r2SCAN+rVV10 predicts that a zero-bias (short-circuit) wurtzite Al0.67Sc0.33N(0001) capacitor with two SrO-terminated SrRuO3(001) contacts (8 cation planes thick, ordered alloy with zigzag chains of the rarer cation, cubic perovskite SrRuO3 strained to fit the film, abrupt single-domain model, polarity named as it started, at the interface that the polarization points toward) (remark: not checked against measurements; the electrode is strained by up to 6.2%; the film didn't stay uniform, so its phase and any polarization are only the starting ones; an electrode reconstructed) has a N_contacts/A for Al(film)–O(electrode) of 4.8 per nm², a smallest interatomic separation between film-side Al and electrode-side O of 1.77 Å, an average Al(film)–O(electrode) bond length of 1.77 Å, a N_contacts/A for Sc(film)–O(electrode) of 1.2 per nm², a smallest interatomic separation between film-side Sc and electrode-side O of 1.93 Å and an average Sc(film)–O(electrode) bond length of 1.93 Å. ωB97M-V//ωB97X-D3(BJ) predicts that the dissociation of MoOClI⁻ into MoOI and Cl⁻ in the gas phase (remark: not checked against measurements) has a ΔE_diss(0 K) of 3.21 eV.